We ran transition-state theory on rev-vdW-DF2//r2SCAN+rVV10 on the reaction [C2H5S]* + Hf(NMe2)4 → NMe2* + [C2H5S]Hf(NMe2)3 (Hf(NMe2)4 = tetrakis(dimethylamido)hafnium) at a full inhibitor layer of ethanethiol (bound by EtSH → C2H5S* + ½ H2; 6.1 per nm²), less one molecule per cell, on bare W(110) (1.48 nm² cell, gas at 10 Pa) (remark: not checked against measurements; from a constrained structure, not a true saddle; with estimated vibrations) and found that its log10 k_fwd (k_fwd in s⁻¹, adsorbed reactant) at 250 °C is -9.5. When the reaction [C5H7O2]* + Ru(cymene)(chd) → [C5H7O2]Ru(cymene)* + chd (Ru(cymene)(chd) = (1,3-cyclohexadiene)(p-cymene)ruthenium) at a full inhibitor layer of acetylacetone (enol) (bound by Hacac → C5H7O2* + ½ H2; 2.5 per nm²), less one molecule per cell, on bare ruthenium(0001) (cell footprint 1.57 nm², gas pressure set to 10 Pa) is calculated with transition-state theory on optB88-vdW//r2SCAN+rVV10 (remark: not checked against measurements; from a constrained structure, not a true saddle; the true top may be higher; with estimated vibrations), the log10 k_fwd (k_fwd in s⁻¹, adsorbed reactant) at 250 °C is 1.6. When the reaction Hf(NMe2)4 → Hf(NMe2)3* + NMe2* (Hf(NMe2)4 = tetrakis(dimethylamido)hafnium) at a full inhibitor layer of ethanol (bound by EtOH → C2H5O* + ½ H2; 5.4 per nm²), less one molecule per cell, on bare Co(0001) (1.47 nm² cell, gas at 10 Pa) is calculated with transition-state theory on optB88-vdW//r2SCAN+rVV10 (remark: not checked against measurements; an unconfirmed saddle; the reference layer relaxed to a lower form; with estimated vibrations), the log10 k_fwd (k_fwd in s⁻¹, adsorbed reactant) at 250 °C is -12.3. We ran transition-state theory on HSE06-D3(BJ)//r2SCAN+rVV10 on the reaction Mo(MeCp)(CO)2(NO) → Mo(MeCp)(CO)(NO)* + CO (Mo(MeCp)(CO)2(NO) = dicarbonyl(methylcyclopentadienyl)(nitrosyl)molybdenum) at a full inhibitor layer of (dimethylamino)trimethylsilane (bound by SiMe3(NMe2) + H* → SiC3H9* + C2H7N; 2.7 per nm²) on a-Al2O3 with a surface OH coverage of 7.2 per nm² (cell footprint 1.11 nm², gas pressure set to 10 Pa) (remark: not checked against measurements; an unconfirmed saddle; one patch of a glass that a learned potential made; the slab has a lower form; with estimated vibrations) and found that its log10 k_fwd (k_fwd in s⁻¹, adsorbed reactant) at 250 °C is -14.9.